Computed values

crystal  space group  system  functional  remark  result
SnS2  -  sheet, two layers, parallel, S over Sn  PBE+D3(BJ)  -  E$_{vac}$ − E$_{CBM}$ 5.40 eV
Mg$_{3}$Zn$_{3}$S$_{2}$Se$_{4}$  P$\bar{4}$m2  1/1 superlattice  PET-OMat-S (machine-learned potential)  -  incompressibility 53 GPa
SnO$_{2}$ (tin dioxide)  -  isolated sheet, 2L, θ = 180°, O atop Sn  PBE+D3(BJ)  doubtful  E$_{vac}$ − E$_{VBM}$ 8.20 eV
delta-NbNi$_{3}$  -  -  SCAN  -  calculated band gap 0.00 eV
MgZnCd$_{2}$O$_{4}$  Pm  2/2 superlattice  MACE-MPA-0 (machine-learned potential)  -  G$_{VRH}$ 27.17 GPa; VRH-averaged elastic modulus E 74.73 GPa; Poisson's ratio ν$_{H}$ in the Hill approximation 0.375; polycrystalline longitudinal sound velocity 5.007 km s⁻¹; polycrystalline transverse sound velocity 2.238 km s⁻¹; Debye temperature (elastic) 308.4 K
Th2N2BrCl  P4mm  1 + 1 superlattice  LDA  -  electron effective mass 0.71 mₑ
Ni$_{2}$SbAs  P$\bar{6}$m2  -  PET-OMat-S (machine-learned potential)  -  incompressibility 116 GPa
RhNiCu  P3m1  -  LDA  -  density of states within about 0.4 eV of the Fermi energy 1.274 states/eV per atom; spin polarization near the Fermi level -20.92 %; max. atomic spin moment m$_{s}$ 0.533 μ_B
HfZrMo2N4  P-6m2  2 + 2 superlattice  PET-MAD-S 1.6 (machine-learned potential)  -  volume per atom 11.0 Å3/atom
CuPt-ordered GaAlAs2  R3m  -  LDA  -  calculated band gap 0.44 eV
LaPt$_{2}$AlSi  P4/nmm  -  PBE  -  volume per atom 19.2 Å3/atom
TiTe$_{2}$ (titanium ditelluride)  -  isolated sheet  PBE+D3(BJ)  -  density of states within about 0.2 eV of the Fermi energy 0.495 states/eV per atom